formula; symmetry; system; method; remark; result
oxygen vacancy near the a-La₂O₃/a-SiO₂ interface; -; at a depth of 2.2 Å in amorphous La₂O₃ from interface 2, 4-fold coordinated by La; hybrid DFT (HSE06); "one site in one model; shallow levels aren't counted; a nearby site is lower; a lower state of another sort isn't counted; a lower structure may be missing"; "stable charge with the Fermi level at the VBM of amorphous La2O3 2 e; stable charge with the Fermi level at the CBM of amorphous La2O3 0.00 e"
alpha-Al₂O₃; -; tantalum interstitial (Taᵢ), spin state with total moment 2 μB for defect charge -1 and 1 μB for defect charge -2, metastable form of the defect at charge -1; DD-r²SCAN; "one charge is never the lowest (negative U); such values missed their lab check"; "vertical emission energy if radiative (electron capture at charge -1) 1.70 eV; vertical photoionization energy (electron release from charge -2) 4.19 eV; vertical emission energy if radiative (hole capture at charge -2) 5.96 eV; vertical photoionization energy (hole release from charge -1) 8.45 eV"
the reaction SiBr2I2* → SiBr2I* + I* on Si/Ti-terminated C54-TiSi2(131) (axes a < b < c); -; -; harmonic transition-state theory on optB88-vdW//rev-vdW-DF2; "the same calculation in rev-vdW-DF2 missed its lab check on barriers; it probably has a faster way to split; a reactant or product has no intact minimum; further bonds break past the saddle"; log10 of the backward rate constant in s⁻¹ (300 °C, per site at unit coverages) 0.4
bare monoclinic-phase HfO₂ (-111) substrate; -; "surface Hf atom (bonded to 6 O, and to O of the adsorbate; 0.8 Å below the adsorbate-free surface's top heavy atom) beside adsorbed atomic O, adsorption density 0.76 nm⁻²"; r²SCAN on r²SCAN+rVV10 geometries; -; "Bader charge of Hf (ground state) 2.63 e; Bader charge of Hf (with the core hole, counting its charge) 2.77 e"
reaction AlH2(acac)* → AlH2* + acac* on Al/Cu-terminated η2-CuAl(001) (axes b < c < a); -; acac: acetylacetonate; r²SCAN+rVV10//rev-vdW-DF2; "the same calculation in rev-vdW-DF2 missed its lab check; no saddle was found on the path"; "energy of the proposed path's top above the adsorbed reactant 1.42 eV; energy of the proposed path's top relative to the gas-phase reactant -1.48 eV"
wurtzite BeO; P6₃mc; gallium replacing beryllium (GaBe), [defect] = 1×10²⁰ cm⁻³, q = -1, ignoring scattering from mobile carriers; r²SCAN + T-matrix and Boltzmann transport; this method missed its lab check on dopants that give free carriers; "mean phonon-defect scattering rate from the mass change alone (3 THz) 3.8 ns⁻¹; mean phonon-defect scattering rate from the mass change alone (4 THz) 22 ns⁻¹; mean phonon-defect scattering rate from the mass change alone (6 THz) 390 ns⁻¹; mean phonon-defect scattering rate from the mass change alone (8 THz) 100 ns⁻¹; mean phonon-defect scattering rate from the mass change alone (12 THz) 51 ns⁻¹; mean phonon-defect scattering rate from the mass change alone (16 THz) 64 ns⁻¹"
a free-standing (-111) film of 6 cation layers cut from monoclinic (P21/c) ZrO2; -; bare, doped with 1 Al for Zr and 1 F for O per 44 Å² cell, dopants in the second cation layer; r²SCAN on r²SCAN+rVV10 geometries; the same calculation in r2SCAN+rVV10 missed its lab check; segregation energy from the film's middle (negative if favorable) -0.245 eV per Al
Si dangling bond back-bonded to three O atoms near the interface of SiO₂ on Si₀.₅Ge₀.₅(001) strained to Si; -; 3.6 Å into the amorphous SiO2 from interface 2, total charge 0, reaction: Si-F + H2O → Si-OH + HF; r²SCAN + transition-state theory with a kT/h prefactor; "one path at one site in one model; the products have a lower arrangement; not checked against measurements"; "log10 of the zero-point-corrected reverse rate per second (at 125 °C) 6.3; log10 of the zero-point-corrected reverse rate per second (at 400 °C) 9.3"
self-trapped holes (a peroxide at charge +2) in amorphous Ga-Zn oxide (Ga:Zn = 5:1); -; on atoms within a few angstroms of one oxygen site at the valence band top, originally bonded to gallium atoms at 1.82, 1.86 and 1.92 Å; DFT (r2SCAN); "a learned potential made the glass; not checked against measurements, and a related check on crystals missed; one site in one model; the holes would rather be in the valence band"; "transition level below conduction band (+2/0) 2.39 eV; transition level above valence band (+2/0) -0.08 eV"
β-Si₃N₄; -; carbon interstitial (Cᵢ), net charge -2 e; DFT (PBEsol); -; "on-site force constant of C (softest direction) 20.7 eV/Å²; on-site force constant of C (intermediate direction) 33.6 eV/Å²; on-site force constant of C (stiffest direction) 36.2 eV/Å²"
bare anatase TiO₂(101); -; ligand transfer O* + CF4 → O-CF3* + F*, which hands F to a top Ti atom (originally bonded to 5 O), simulation cell with a 1.55 nm² cross-section parallel to the surface; RPBE//r²SCAN+rVV10; not checked against measurements; "adsorption energy before reaction (negative if bound) 0.18 eV; reaction energy (from the separated reactants to the product) -0.41 eV"
dimerized Ge(100) (2×1) fully covered by OH/H pairs, one per dimer, with the OH groups in line along one side of the row; -; "surface O atom (bonded to H, and to Si of the adsorbate; donating an H bond to O; 0.2 Å above the adsorbate-free surface's top heavy atom) beside reacted SiH2Cl2 (split into Cl2H2OSi (with OH from the slab, with no bond to the surface) and H (on Ge)), adsorption density 0.78 nm⁻²"; r²SCAN on r²SCAN+rVV10 geometries; other products may be lower; "Bader charge of O (ground state) -1.53 e; Bader charge of O (with the core hole, counting its charge) -0.91 e"
rutile GeO2; P42/mnm; Ir on Ge's site, in its lowest form at each charge; DD-r²SCAN; not checked against measurements; "relaxation volume (charge -1, Fermi level at the valence band top) 6.8 Å³; relaxation volume (charge -1, Fermi level at the conduction band bottom) -1.5 Å³; slope of the formation energy with tensile biaxial strain in the (001) plane (charge -1, Fermi level at the valence band top) -103 meV/%; slope of the formation energy with tensile strain under uniaxial stress along [100] (charge -1, Fermi level at the valence band top) -27 meV/%"
reaction Cu(P(CH3)3)(Cp)* → Cu(Cp)* + P(CH3)3* on Al-terminated θ-CuAl2(001) precovered with 6.0 C2H5 per nm²; -; 1.83 nm² of surface per periodic cell; rev-vdW-DF2; "this method missed its lab check on clean surfaces' barriers; the surface itself rearranges; the layer rearranges into a higher form than its reference, and a lower one may exist; the search may have missed a lower arrangement of the layer; getting through the layer probably has a higher barrier"; energy of the transition state relative to the gas-phase reactant 1.27 eV
rhombohedral ZnInGaO₄; R3m; manganese replacing gallium (MnGa), direction-averaged, ordered cell, neutral charge state with 4 unpaired electrons, n_def = 1×10^20 cm^-3; HSE06 (partly with r²SCAN force constants) + T-matrix and Boltzmann transport; "the same calculation in r2SCAN missed its lab check; leaves out scattering by the defect's spin or reorientation; the real, disordered material conducts heat much less well; probably a little high, from the phonon mesh"; "reduction of the lattice thermal conductivity at 300 K 2.5 %; added thermal resistivity at 300 K 1.0 m K/kW"
amorphous In-Ga-O with In:Ga = 3:1; -; "O atom (bonded to 4 In; 3.19 Å from the defect) at an O vacancy (charge 0; the missing O was bonded to 3 In; nearest metals In at 1.6 Å, In at 2.2 Å, In at 2.6 Å, In at 2.8 Å and Ga at 3.0 Å)"; DFT (r2SCAN); "not checked against measurements; a learned potential made the glass; with the core hole its sign may differ"; "initial-state O 1s binding-energy shift (relative to its element's mean in the defect-free film) 0.28 eV; initial-state O 1s binding-energy shift (relative to the same atom without the defect) 0.22 eV"
solid Zn2(C6H12NS2)4 (C6H12NS2 has SMILES CCN(C(=S)[S-])C(C)C); -; molecular crystal, space group P21/c, 2 formula units per primitive cell; rev-vdW-DF2; "this method missed its lab check on differences between like compounds; melting and decomposition are ignored; this method overstates metal-organics' vapor pressures, on average over tenfold; this functional's sublimation energies depend on the pseudopotentials"; "log10 of the vapor pressure in Pa (200 °C) 0.8; log10 of the vapor pressure in Pa (250 °C) 2.5; log10 of the vapor pressure in Pa (300 °C) 3.9"
amorphous multicomponent oxide with In, Ga and Zn cations in a mole ratio of 1:4:1; -; "O atom (bonded to 1 In and 2 Ga; 3.27 Å from the defect) at interstitial H (charge +1; as a hydroxyl; nearest metals Ga at 2.5 Å, Ga at 2.6 Å, Ga at 2.6 Å, Ga at 3.1 Å and Ga at 3.2 Å)"; DFT (r2SCAN); "not checked against measurements; a learned potential made the glass; without the cell's charged background, about 0.2 eV higher per unit of positive charge; with the core hole its sign may differ"; "initial-state O 1s binding-energy shift (relative to its element's mean in the defect-free film) -0.10 eV; initial-state O 1s binding-energy shift (relative to the same atom without the defect) 0.10 eV"
single interstitial Ir atom in a-InGaZnO₄; -; averaged over the lowest-energy site in each cell; r²SCAN+rVV10 on r²SCAN geometries; "not checked against measurements; a learned potential made the glass; charge or spin leaves the guest in some cells; a charge between them is left out, as it didn't stay on the guest; inside a band"; transition level above valence band (+3/-1) 1.53 eV
a shorted capacitor of polar (Pca21) HfO2 (111) between Ru(0001) electrodes; -; 6 cation planes thick, hcp Ru strained to fit the film, abrupt single-domain model, polarization counted from cubic fluorite, with 1/2 H added for each outermost cation at its top interface, polarized away from the top interface, at the interface that the polarization points toward; r²SCAN+rVV10; not checked against measurements; "areal density of contacts from the film's O to the electrode's Ru 6.7 per nm²; shortest length of contacts from the film's O to the electrode's Ru 2.05 Å; mean length of contacts from the film's O to the electrode's Ru 2.10 Å; areal density of contacts from the film's Hf to the electrode's Ru 31.2 per nm²; shortest length of contacts from the film's Hf to the electrode's Ru 2.96 Å; mean length of contacts from the film's Hf to the electrode's Ru 3.35 Å"
phosphosilicate glass with one P to eight Si (modelled as Si32P4O74); -; reaction P=O + H2 → P(H)-OH of one molecule with one P=O bond, at one 1.45 Å bond picked as typical, with the attacked P bonded to O at 1.45, O at 1.55, O at 1.58 and O at 1.58 Å, and the double bond's O to 1 P, at the transition state; r²SCAN+rVV10; the glass is a bond-switching model; "imaginary wavenumber with the rest of the glass held still 1527 cm-1; distance from the attacked P to the double bond's O 1.54 Å; distance from the attacked P to the molecule's attacking H 1.80 Å; distance from the molecule's attacking H to the transferred H 1.09 Å; distance from the double bond's O to the transferred H 1.21 Å"
tetragonal (P42/nmc) ZrO2 with In on 6.25% of the cation sites and compensating vacancies on 1.56% of the O sites; -; clamped to the polar phase's (001) plane at 0% biaxial strain, in its own lowest orientation, one quasi-random Zr30In2O63 cell; HSE06 on r²SCAN+rVV10 geometries; not checked against measurements; "highest filled level relative to the polar Pca21 film's (aligned at the anions) -0.13 eV; lowest empty level relative to the polar Pca21 film's (aligned at the anions) 0.06 eV"
GaN; P63mc; ordered alloy with Mg on 1 of 8 Ga sites, wurtzite structure, neutral Ga7MgN8 cell of symmetry P3m1, in tension along [0001], other stresses relaxed; DFT (r2SCAN); run without spin, though a magnetic state lies lower at the highest stress; "true tensile stress (at 1% tensile strain) 2.81 GPa; true tensile stress (at 2.5% tensile strain) 7.17 GPa; true tensile stress (at 5% tensile strain) 14.6 GPa; true tensile stress (at 7.5% tensile strain) 21.7 GPa; true tensile stress (at 10% tensile strain) 27.7 GPa; true tensile stress (at 12.5% tensile strain) 31.9 GPa"
TiC; Fm-3m; F migration by the interstitial mechanism, at rest F takes a site of C and pushes that atom out, at the highest saddle for diffusion in three dimensions, F next to 1 C and 3 Ti, host C displaced off the lattice sites; DFT (r2SCAN); -; "vibrational energy ħω of F in the fixed host (lowest of three modes) 42 meV; vibrational energy ħω of F in the fixed host (middle of three modes) 56 meV; vibrational energy ħω of F in the fixed host (highest of three modes) 56 meV"